Simulation summary

MACE-MPA-0 (machine-learned potential) run on AgAl4Co2 (space group No. 166) finished: formation enthalpy = -0.18 eV per atom